Simulation summary

With mTASK, we obtain for lead tellurite (space group P2$_1$/c, monoclinic) a conduction-band effective mass of 0.80 mₑ.

With DFT (LDA), we obtain for MgLaIrGe2 (space group I-4m2) (+3.6% uniaxial strain along [001]) a density of states within about 0.2 eV of the Fermi energy of 0.509 states/eV per atom.

Calculations on C$_6$H$_2$Br$_2$N$_2$O (space group P2$_1$2$_1$2$_1$, orthorhombic) (at a pressure of 3 GPa) with GW (G₀W₀@PBEsol) yield a calculated band gap of 3.53 eV.

With DFT-PBEsol, we obtain for Ca$_3$Mg$_2$Li$_2$P$_4$ (space group P-3m1, trigonal) a k (193 nm) of 2.324.